Simulation summary

r2SCAN molecular dynamics gives the recoil ejection of WF2 from the surface of (110)-oriented tungsten with 4.7 × 10¹⁴ fluorine atoms/cm² added to its bare surface (kick along the outward normal to the group WF2 as a whole with ligands that it shared with its neighbours, which has 10 W-W and 3 F-W bonds to the surface and whose W lies 1.52 Å below the highest atom, 0.85 nm² cell at 0 K) (remark: not checked against measurements) an outward translational energy of desorbed WF₂ (estimated, 11.98 eV recoil) of 0.24 eV and an outward translational energy of desorbed WF₂ (estimated, 18.51 eV recoil) of 6.84 eV.